Computed values

CeB6 (cerium hexaboride) (space group Pm-3m, no. 221) by r2SCAN+D3 -> local spin moment on Ce 0.93 μ_B; vs lab value: ordered moment 0.7 μB (CaB6 type, for Ce, 1.3 K)